DFT results

Compound; Symmetry; Case; Theory; Calculated energy band gap [eV]
Ni2W2Si3Ge; P4mm; -; HSE06 hybrid DFT; 0.00
C16H11ClO; P1, No. 1; (001)-plane biaxial strain: -0.5%; CAM-B3LYP; 5.78
FeCo4Pt6Zn; Pmm2, No. 25; -; vdW-DF2; 0.00
COSe; R3m, No. 160; (10-10) biaxial strain, ε∥ = +4.5%, ε⊥ = 0; DD-r²SCANH; 7.72
NiPd5C2; C2, No. 5; -; HSE03; 0.00
In2AlN2As; Cm, No. 8; -; HSE06 hybrid DFT; 0.00
SiH8; I-4m2, No. 119; under an applied pressure of 2 GPa; HSE06+D3; 8.09
ordered In0.5Al0.5S0.25Te0.75; P3m1, No. 156; (0001)-plane biaxial strain: -1%; r²SCANh; 1.49
Sr4CaZn; P4/mmm; -2.4% biaxial strain in the (001) plane; HSE06 hybrid DFT; 0.00
ScInS2; P63/mmc; +1% biaxial strain in the (10-10) plane; DD-r²SCANH+SOC; 1.14
In3Al4P4As3; R3m, No. 160; under an applied pressure of 6 GPa; AK13; 1.61
Zr2S3Se; Fmm2; -; HSE06+D3(BJ); 0.00
Ge2H6O2S; Cmcm; -; MGGAC; 3.81
K4WO5; I4, No. 79; -; revTPSS; 3.49
BaLaO6I; P312, No. 149; lattice parameters set to BaLuO6I values; HSE06 hybrid DFT; 4.07
ordered NaZnAs0.5P0.5; P-4m2, No. 115; -; HSEsol; 1.01